Calculations on IrCo2Ga (110) (space group F-43m) (8.2 Å film) with DFT-HSE06 (remark: doubtful: it includes the strain energy of another functional's geometry) yield a surface energy γ of 1.44 J m-2.